DFT results

Within PBEsol ΔSCF on r²SCAN+rVV10 geometries, a Ta atom (in C6H19N3OTa; bonded to 3 N and O, and to 2 O of the surface) of the adsorbed product of the step O-Ta(NMe2)4* + H2O → O-Ta(NMe2)3(OH)* + HNMe2 (earlier: Ta(NMe2)5 binds at O-H and loses NMe2 as HNMe2) on (0001) face of hexagonal-phase La₂O₃ after hydroxylation, with OH at an areal density of 10.0 nm⁻² (areal coverage of 0.83 per square nanometer) (remark: not checked against measurements; one of several forms of this termination; the surface is metastable, as it has a lower form; the product may have lower forms; a little less sure, as it converged slowly; less sure for a transition metal in a compound) is found to have a Ta 4f7/2 core-level binding-energy shift relative to Ta with 5 N neighbours in gaseous PDMAT of -0.94 eV.